PBE0-D3(BJ)//ωB97X-D3(BJ) predicts that the gas-phase EI fragmentation pathway SiF₃Cl + e⁻ → SiF₃ + Cl⁺ + 2e⁻ (remark: not checked against measurements) has a 0 K thermochemical threshold energy of 17.88 eV. CCSD(T)//ωB97X-D3(BJ) gives the gas-phase dissociative ionization e⁻ + Si2H5(NiPr2) → SiH3SiHN(CH(CH3)2)2⁺ + H + 2 e⁻ (parent molecule: (diisopropylamino)disilane) (remark: not checked against measurements) a 0 K thermochemical threshold energy of 9.40 eV. CCSD(T)//ωB97X-D3(BJ) predicts that the dipolar dissociation (DD) channel e⁻ + PdOCl → Cl⁻ + [PdO]⁺ + e⁻ (gas phase) (remark: not checked against measurements) has a 0 K thermochemical threshold energy of 8.40 eV. r2SCAN-D4//ωB97X-D3(BJ) gives the gas-phase dissociative electron attachment e⁻ + WCp(NO) → WCp⁻ + NO (remark: not checked against measurements; a ground state's spin is unsure) a 0 K thermochemical threshold energy of 3.49 eV.